Crystal & Symmetry & Method & Lowest Γ-point phonon frequency excluding acoustic modes (imaginary reported as negative) [cm-1] \\
\hline
BiCaTe$_{3}$ & C2/m & DFT (PBEsol) & 28.66 \\